- SrSeO3(001) (P21/m, no. 11), 18.7 Å thick: PBEsol+D3(BJ) E_vac − E_CBM 1.9 eV
- Cu2SiSe3(100) (Cmc21, no. 36), 5.7 Å thick: DFT-LDA E_vac − E_CBM 3.9 eV